First-principles data

According to r2SCAN+rVV10, a free-standing (110) slab of polar orthorhombic (Pca21) HfO₂ with 8 cation layers (biaxially strained by +3%, bare surfaces, polar axis [001]) (remark: not checked against measurements) has a cation interlayer distance d_1,2, counted from the surface and averaged over the two sides of the slab of 1.207 Å, a cation interlayer distance d_2,3, counted from the surface and averaged over the two sides of the slab of 2.229 Å, a cation interlayer distance d_3,4, counted from the surface and averaged over the two sides of the slab of 1.410 Å and a cation interlayer distance d_4,5, counted from the surface and averaged over the two sides of the slab of 2.127 Å.
According to r2SCAN+rVV10, an isolated slab with 5 metal-atom layers built from bulk P21/c ZrO₂ in the (110) orientation (no adsorbates) (remark: not checked against measurements) has a cation sublattice layer spacing L1–L2 (L1 at the face with the higher vacuum level E_vac) of 1.881 Å, a cation sublattice layer spacing L2–L3 (L1 at the face with the higher vacuum level E_vac) of 1.606 Å, a cation sublattice layer spacing L3–L4 (L1 at the face with the higher vacuum level E_vac) of 2.207 Å and a cation sublattice layer spacing L4–L5 (L1 at the face with the higher vacuum level E_vac) of 1.313 Å.